Simulation summary

Within DFT-r2SCAN, rhombohedral Fe1 Mn3 S6 (space group R3̄, no. 148) is found to have an energy of formation of -0.80 eV per atom.
Within DFT-r2SCAN, the (10-11) surface of ThFe4B (space group P6/mmm) is found to have a surface energy of 2.15 J/m².
Within r²SCAN+rVV10, the (130) surface of orthorhombic As2 Ca2 Cd1 (space group Cmc2₁, no. 36) is found to have an ionization potential of 3.64 eV.
Within DFT-r2SCAN, cubic Co1 Fe2 Sn1 (space group F4̄3m, no. 216) is found to have a largest atomic moment of 2.95 μB, a magnetisation of 1.39 T, a size of the spin polarisation at Fermi level of 62 % and a lead of parallel spins over the best other order of 82 meV per magnetic atom.
KAs4O6(N3) (space group P6/mmm) was studied in DFT-r2SCAN, where its energy of formation equals -0.98 eV per atom.
rhombohedral Fe1 La2 Li1 O6 (space group R3̄, no. 148) was studied in r²SCAN+U, where its density equals 6.43 g/cm³ and its energy above competing phases equals -28 meV/atom.
monoclinic Nb1 O8 V3 (space group Cm, no. 8) was studied in derived from the RPA on the spins' coupling (on r²SCAN+U's orbitals), where its lead of the best antiparallel order over parallel spins by the RPA equals 8 meV per magnetic atom.
Within derived from G₀W₀@HSE06, cubic Br2 Hg3 Te2 (space group I2₁3, no. 199) is found to have a widening of HSE06's gap by G0W0 of 0.65 eV.